At the vdW-DF3-opt1 level, HfV2SiC4 (space group P3m1, trigonal) shows a density of states N(E) averaged over approximately E_F ± 0.2 eV of 0.441 states/eV per atom. At the PBEsol level, BaSrFe2C6 (space group Fm-3m, cubic) (at the lattice parameters of BaSrFe2O6) shows a net magnetic moment μ of 0.4 Bohr magnetons per atom. At the PBEsol level, CeSH (space group P63/mmc, hexagonal) (at the lattice parameters of CeSeH) shows an average nearest-neighbour interatomic distance of 2.521 Å and an average distance from the S site to its 12 nearest neighbors of 2.995 Å. At the PBEsol level, NbNiGe (space group I4/mmm) shows a K_0 of 204 GPa.